With r2SCAN-D4//ωB97X-D3(BJ), we obtain for the electron-impact fragmentation of SiF3(OH) gas into the cation SiF2(OH)⁺ and the atomic anion F⁻ (remark: not checked against measurements) a thermochemical threshold energy at 0 K of 11.92 eV.